DFT results

r²SCAN+U+rVV10 gives triclinic C₁₂H₁₆I₃KMnO₁₅ (space group P1) a Bader volume averaged over K sites of 19.7 Å^3, a Bader volume averaged over Mn sites of 10.0 Å^3, a Bader volume averaged over H sites of 4.1 Å^3, a Bader volume averaged over C sites of 5.9 Å^3, a Bader volume averaged over O sites of 15.5 Å^3 and a Bader volume averaged over I sites of 49.3 Å^3.

HSE06 gives sodium osmium cadmium hydride (Na$_2$OsCdH$_6$) (space group P$\bar{3}$m1) a theoretical band-gap energy of 3.17 eV.